{"formula": "NH4B11O16(OH)2", "sg": "C2/c", "xc": "HSE06", "calculated minimum vertical gap between the valence and conduction bands [eV]": 7.67, "calculated band gap including spin-orbit coupling [eV]": 7.67}
{"formula": "orthorhombic Ge2ON2", "sg": "Cmc21", "xc": "HSE06", "calculated minimum vertical gap between the valence and conduction bands [eV]": 4.56, "calculated band gap including spin-orbit coupling [eV]": 4.43}